{"formula": "MgGa2N2", "sg": "R-3m, No. 166", "xc": "PBE+D3", "formation energy per atom [eV atom⁻¹]": -0.57}
{"formula": "HfTa3Si2Ge2", "sg": "Pm, No. 6", "xc": "optB86b-vdW", "formation energy per atom [eV atom⁻¹]": -0.31}
{"formula": "infinite-layer SrCuO2", "xc": "MACE-MPA-0 (machine-learned potential)", "formation energy per atom [eV atom⁻¹]": -1.85}
{"formula": "HfMoC", "sg": "Pnma, No. 62", "xc": "GGA-PBE", "formation energy per atom [eV atom⁻¹]": -0.42}
{"formula": "W3Co3GeSi2", "sg": "P-62m, No. 189", "xc": "rVV10", "remark": "doubtful: it includes the strain energy of another functional's geometry", "formation energy per atom [eV atom⁻¹]": -0.13}
{"formula": "SnTiS2Te2", "sg": "Pm, No. 6", "xc": "PBE+D3(BJ)", "formation energy per atom [eV atom⁻¹]": -0.65}
{"formula": "ordered BiTe0.5Se0.5", "sg": "P3m1, No. 156", "xc": "revPBE+D3(BJ)", "formation energy per atom [eV atom⁻¹]": -0.27}
{"formula": "In5GaSbAs5", "sg": "P3m1, No. 156", "xc": "GGA-PBEsol", "formation energy per atom [eV atom⁻¹]": -0.19}
{"formula": "Li7Cu2N3", "sg": "R-3m, No. 166", "xc": "r2SCAN meta-GGA", "formation energy per atom [eV atom⁻¹]": -0.37}
{"formula": "CoNiAl2", "sg": "P4/mmm, No. 123", "xc": "optB86b-vdW", "remark": "doubtful: it includes the strain energy of another functional's geometry", "formation energy per atom [eV atom⁻¹]": -0.63}
{"formula": "γ-GeTe", "sg": "Pnma", "xc": "DFT-LDA", "remark": "doubtful: it includes the strain energy of another functional's geometry", "formation energy per atom [eV atom⁻¹]": -0.07, "expt.": "GeTe (R3m): formation enthalpy = -7.8 kcal/mol, or -0.169 eV/atom (298 K)"}
{"formula": "GdCr4Si2", "sg": "P4_2/mnm, No. 136", "xc": "PBE+U", "formation energy per atom [eV atom⁻¹]": -0.17}
{"formula": "Li2ZnGe", "sg": "Cmcm, No. 63", "xc": "GGA-PBE", "formation energy per atom [eV atom⁻¹]": -0.27}
{"formula": "Sr2ZrSnO6", "sg": "I4/m, No. 87", "xc": "rev-vdW-DF2", "remark": "doubtful: it includes the strain energy of another functional's geometry", "formation energy per atom [eV atom⁻¹]": -3.01}
{"formula": "Ni2AuAg", "sg": "P2/m, No. 10", "xc": "AM05", "remark": "doubtful: it includes the strain energy of another functional's geometry", "formation energy per atom [eV atom⁻¹]": 0.20}
{"formula": "KHgAs", "sg": "P6_3mc, No. 186", "xc": "GGA-PBE", "remark": "doubtful: it includes the strain energy of another functional's geometry", "formation energy per atom [eV atom⁻¹]": -0.30}
{"formula": "ordered SrSn0.5Ge0.5F4", "sg": "P4mm, No. 99", "xc": "r2SCAN+rVV10", "formation energy per atom [eV atom⁻¹]": -3.30}
{"formula": "B3Al2P5", "sg": "C2, No. 5", "xc": "GGA-PBE", "formation energy per atom [eV atom⁻¹]": -0.33}
{"formula": "In2Al5As5Sb2", "sg": "R3m, No. 160", "xc": "PET-OMAD-S (machine-learned potential)", "formation energy per atom [eV atom⁻¹]": -0.25}
{"formula": "LaTiGa4", "sg": "P6/mmm, No. 191", "xc": "GGA-PBEsol", "formation energy per atom [eV atom⁻¹]": -0.49}
{"formula": "LiInTe2", "sg": "R3m, No. 160", "xc": "LAK", "remark": "doubtful: it includes the strain energy of another functional's geometry", "formation energy per atom [eV atom⁻¹]": -0.70}
{"formula": "TiCo2Hg", "sg": "Fm-3m, No. 225", "xc": "PET-OMat-S (machine-learned potential)", "formation energy per atom [eV atom⁻¹]": 0.01}
{"formula": "Ti2PtNiSi4", "sg": "Pm", "xc": "SevenNet-l3i5 (machine-learned potential)", "formation energy per atom [eV atom⁻¹]": -0.52}
{"formula": "InGaAl2N4", "sg": "P3m1", "xc": "DFT-LDA", "remark": "doubtful: it includes the strain energy of another functional's geometry", "formation energy per atom [eV atom⁻¹]": -1.05}